{"formula": "Mg4AuIn", "sg": "Pmmm", "xc": "DFT-r2SCAN", "bulk resistivity times mean free path along the axis where the product is largest [×10⁻¹⁶ Ω m²]": 14.7}
{"formula": "Ca5Au2Ge", "sg": "I4/mcm", "xc": "DFT-r2SCAN", "bulk resistivity times mean free path along the axis where the product is largest [×10⁻¹⁶ Ω m²]": 50.4}
{"formula": "LaMg2In2", "sg": "P4/nmm", "xc": "DFT-r2SCAN", "bulk resistivity times mean free path along the axis where the product is largest [×10⁻¹⁶ Ω m²]": 50.9}
{"formula": "Sr2Co2CP2", "sg": "C2/m", "xc": "DFT-r2SCAN", "bulk resistivity times mean free path along the axis where the product is largest [×10⁻¹⁶ Ω m²]": 56.1}
{"formula": "Hf4Rh3Zn", "sg": "I4/mmm", "xc": "DFT-r2SCAN", "bulk resistivity times mean free path along the axis where the product is largest [×10⁻¹⁶ Ω m²]": 17.4}
{"formula": "Mn3Pt12In", "sg": "P4/mmm", "xc": "DFT-r2SCAN", "bulk resistivity times mean free path along the axis where the product is largest [×10⁻¹⁶ Ω m²]": 13.9, "degree of transport spin polarisation [%]": 11}
{"formula": "MnPtAu2", "sg": "P4/mmm", "xc": "DFT-r2SCAN", "bulk resistivity times mean free path along the axis where the product is largest [×10⁻¹⁶ Ω m²]": 31.2}
{"formula": "Ca2CuSn3", "sg": "Pmm2", "xc": "DFT-r2SCAN", "bulk resistivity times mean free path along the axis where the product is largest [×10⁻¹⁶ Ω m²]": 35.6}
{"formula": "Sc2CuAg", "sg": "P4/mmm", "xc": "DFT-r2SCAN", "bulk resistivity times mean free path along the axis where the product is largest [×10⁻¹⁶ Ω m²]": 10.9}
{"formula": "Hf4FeNi", "sg": "I422", "xc": "DFT-r2SCAN", "bulk resistivity times mean free path along the axis where the product is largest [×10⁻¹⁶ Ω m²]": 20.3}
{"formula": "ZrCrSi", "sg": "I4/mmm", "xc": "DFT-r2SCAN", "bulk resistivity times mean free path along the axis where the product is largest [×10⁻¹⁶ Ω m²]": 35.9}
{"formula": "Y3Ag2Zn2", "sg": "C2/m", "xc": "DFT-r2SCAN", "bulk resistivity times mean free path along the axis where the product is largest [×10⁻¹⁶ Ω m²]": 37.9}
{"formula": "Hf4Fe3Ru", "sg": "P4/mmm", "xc": "DFT-r2SCAN", "bulk resistivity times mean free path along the axis where the product is largest [×10⁻¹⁶ Ω m²]": 54.4}
{"formula": "SrIr", "sg": "P63/mmc", "xc": "r2SCAN+rVV10", "bulk resistivity times mean free path along the axis where the product is largest [×10⁻¹⁶ Ω m²]": 217}
{"formula": "Ba2Cu4SnSb3", "sg": "P-4m2", "xc": "DFT-r2SCAN", "bulk resistivity times mean free path along the axis where the product is largest [×10⁻¹⁶ Ω m²]": 54.7}
{"formula": "Y2Ru2CP2", "sg": "C2/m", "xc": "DFT-r2SCAN", "bulk resistivity times mean free path along the axis where the product is largest [×10⁻¹⁶ Ω m²]": 24.2}
{"formula": "V5W4Fe", "sg": "P4/mmm", "xc": "DFT-r2SCAN", "bulk resistivity times mean free path along the axis where the product is largest [×10⁻¹⁶ Ω m²]": 14.6, "degree of transport spin polarisation [%]": -12}
{"formula": "CaRh6Si3As", "sg": "P-6m2", "xc": "DFT-r2SCAN", "bulk resistivity times mean free path along the axis where the product is largest [×10⁻¹⁶ Ω m²]": 21.0}
{"formula": "Sc2MnFe3", "sg": "P63/mmc", "xc": "DFT-r2SCAN", "bulk resistivity times mean free path along the axis where the product is largest [×10⁻¹⁶ Ω m²]": 36.9}
{"formula": "Ir3Sn2Ge2", "sg": "C2/m", "xc": "DFT-r2SCAN", "bulk resistivity times mean free path along the axis where the product is largest [×10⁻¹⁶ Ω m²]": 26.0}
{"formula": "Tm3Pt", "sg": "Pnma", "xc": "DFT-r2SCAN", "bulk resistivity times mean free path along the axis where the product is largest [×10⁻¹⁶ Ω m²]": 32.2, "degree of transport spin polarisation [%]": 1}
{"formula": "HfCu9In2", "sg": "R-3m", "xc": "DFT-r2SCAN", "bulk resistivity times mean free path along the axis where the product is largest [×10⁻¹⁶ Ω m²]": 13.3}
{"formula": "LaFe2Al9", "sg": "P6/mmm", "xc": "DFT-r2SCAN", "bulk resistivity times mean free path along the axis where the product is largest [×10⁻¹⁶ Ω m²]": 110}
{"formula": "Zr3Mn8Al", "sg": "P3m1", "xc": "DFT-r2SCAN", "bulk resistivity times mean free path along the axis where the product is largest [×10⁻¹⁶ Ω m²]": 55.4}
{"formula": "Pd4Cu2Ag3", "sg": "C2/m", "xc": "DFT-r2SCAN", "bulk resistivity times mean free path along the axis where the product is largest [×10⁻¹⁶ Ω m²]": 12.3}
{"formula": "U2SnN2", "sg": "I4/mmm", "xc": "DFT-r2SCAN", "bulk resistivity times mean free path along the axis where the product is largest [×10⁻¹⁶ Ω m²]": 66.4, "degree of transport spin polarisation [%]": -58}
{"formula": "YRhSn", "sg": "P-62m", "xc": "DFT-r2SCAN", "bulk resistivity times mean free path along the axis where the product is largest [×10⁻¹⁶ Ω m²]": 27.7}
{"formula": "Ta3Mn4Al", "sg": "P4/mmm", "xc": "DFT-r2SCAN", "bulk resistivity times mean free path along the axis where the product is largest [×10⁻¹⁶ Ω m²]": 70.0, "degree of transport spin polarisation [%]": 2}
{"formula": "BaCaCu2Si2", "sg": "P-3m1", "xc": "DFT-r2SCAN", "bulk resistivity times mean free path along the axis where the product is largest [×10⁻¹⁶ Ω m²]": 30.0}
{"formula": "V4Ga2CN", "sg": "P-3m1", "xc": "DFT-r2SCAN", "bulk resistivity times mean free path along the axis where the product is largest [×10⁻¹⁶ Ω m²]": 50.0}
{"formula": "CaLaMg", "sg": "P4/nmm", "xc": "DFT-r2SCAN", "bulk resistivity times mean free path along the axis where the product is largest [×10⁻¹⁶ Ω m²]": 22.5, "degree of transport spin polarisation [%]": -10}
{"formula": "Ta4RuC2", "sg": "Cmcm", "xc": "DFT-r2SCAN", "bulk resistivity times mean free path along the axis where the product is largest [×10⁻¹⁶ Ω m²]": 21.3}